We ran r²SCAN+rVV10 on CsTl₂InCl₄ [P2/m] and found that its hole effective mass along b is 0.49 m_e, its hole effective mass along a direction 14° from [101̄] is 0.50 m_e and its hole effective mass along a direction 14° from [101] is 0.54 m_e.
When W₇Cr₆ [R3̄m] is calculated with r2SCAN, the bulk modulus is 301 GPa.
When Li₂HoIO₆ [R3̄] is calculated with r2SCAN, the shortest I–O bond length is 1.88 Å, the shortest Li–O bond length is 1.96 Å and the shortest Ho–O bond length is 2.25 Å.
When C₁₆H₂₀AuN₄NaO₄S₆ [P1̄] is calculated with r²SCAN+rVV10 shifted to the HSE06 gap, the refractive index at 589 nm at 15° to the c axis is 1.67, the 589 nm refractive index along an indicatrix axis inclined at 16° to a is 2.05 and the refractive index at 589 nm in a direction 24° from the b axis is 3.91.
When Sc₄Ru₂RhIn [R3̄m] is calculated with r2SCAN, the electron occupation of the 3d subshell per scandium atom is 1.8, the centre of gravity of the occupied Sc 3d states with respect to the Fermi energy is -2.09 eV, the electron occupation of the 4d subshell per ruthenium atom is 7.5, the centre of gravity of the occupied Ru 4d states with respect to the Fermi energy is -1.98 eV, the electron occupation of the 4d subshell per rhodium atom is 8.4 and the centre of gravity of the occupied Rh 4d states with respect to the Fermi energy is -2.83 eV.
We ran r²SCAN+U on CrTiF₆ [P1̄] and found that its mean Cr Bader volume is 7.5 Å³, its mean Ti Bader volume is 8.0 Å³ and its mean F Bader volume is 14.1 Å³.
When Ba₂Rh₄BiSb₃ [P4̄m2] is calculated with r2SCAN, the volume per atom is 23.7 Å^3/atom.
When BiCdI [P2₁/m] is calculated with HSE06, the calculated minimum vertical gap between the valence and conduction bands is 1.36 eV, the calculated E_g (with SOC) is 0.73 eV and the calculated minimum direct band gap with spin-orbit coupling is 0.79 eV.